Task: estimate the PET-OMAD-S+D3(BJ) (machine-learned potential) result for Cd2HgSTe2 (I-4m2).
Answer: lowest optical phonon at the zone centre (negative if imaginary) 15.92 cm⁻¹